Simulation summary

lautite (AsCuS) (Pnma) (+1% equibiaxial strain in (010), other strain components zero) was studied in r²SCAN, where its strain-induced change in total energy equals 1.917 meV atom⁻¹ and its mean in-plane stress (negative in compression) equals 1.760 GPa.
potassium sodium chromium selenide (KNaCr$_2$Se$_4$) (C2/m) (ferromagnetic (100) sheets with alternating magnetization) was studied in PBEsol, where its highest spin moment of any atom equals 2.798 μB and its ΔE vs. ferromagnetic start equals 0.01 meV per Cr atom.
gallium aluminum arsenide (Ga$_5$AlAs$_6$) (Cm) was studied in GFN1-xTB (tight binding), where its volume equals 24 Å³ per atom.
A sheet of dibismuth tritelluride (isotropic in-plane strain of +2%) was studied in PBE+D3(BJ), where its strain-induced change in total energy equals 5.921 meV atom⁻¹ and its mean in-plane stress (σ$_{xx}$ + σ$_{yy}$)/2 (negative in compression) equals 1.378 N/m.
MgZnCd2O4 (Cmc21) (-1.2% biaxial strain in the (010) plane) was studied in r²SCAN, where its volume equals 14 Å³ per atom.
ordered Sn$_{0.5}$Ge$_{0.5}$ (R$\bar{3}$m) (+2% isotropic strain within the (0001) plane) was studied in PET-MAD-S 1.6 (machine-learned potential), where its volume equals 30 Å³ per atom.
the Co-Ag-Cu-Sn compound CoAg$_3$Cu$_2$Sn$_6$ (P$\bar{3}$m1) was studied in MACE-MPA-0 (machine-learned potential), where its Voigt–Reuss–Hill shear modulus equals 15.97 GPa, its modulus of elasticity (Hill average) equals 44.17 GPa, its single-crystal elastic constant C11 equals 80.01 GPa, its single-crystal elastic constant C12 equals 64.30 GPa, its single-crystal elastic constant C13 equals 47.23 GPa and its single-crystal elastic constant C33 equals 89.55 GPa.
Within PBEsol, Ti3NbCo12 (Cmmm) (-2.25% biaxial strain in the (010) plane) is found to have a longest center-to-vertex distance in the Co coordination polyhedron of 2.572 Å and a strain along the (010) plane normal of 1.599 %.